At the rSCAN level, C40 vanadium disilicide (space group P6₂22) (remark: doubtful: it includes the strain energy of another functional's geometry) shows an energy relative to the P6422 structure of -0.01 meV/atom.